Computed values

According to PBE0-D3(BJ)/SMD//B3LYP-D4 with 12 explicit outer waters, HO2⁻ binding to [La(HO2)2(H2O)5]⁺ in water to give [La(HO2)3(H2O)3] with release of 2 H2O (ligand, in any protonation state: peroxide) (remark: the same calculation in ωB97M-V/SMD missed its lab check; the method's mean absolute error on like measurements is 2.2 log units) has a log10 of the association constant at 25 °C of 2.8.
According to rev-vdW-DF2//r²SCAN+rVV10, the reaction [C6H6N]* + HfCl4 → Cl* + [C6H6N]HfCl3 at a full inhibitor layer of aniline (bound by aniline → C6H6N* + ½ H2; 4.3 per nm²), less one molecule per cell, on bare NiAl(110) (0.92 nm² cell) (remark: not checked against measurements; from a constrained structure, not a true saddle) has an energy of the transition state with respect to the separated reactants of -0.07 eV and an E_TS − E_IS, with the adsorbed state as initial state (IS) of 0.46 eV.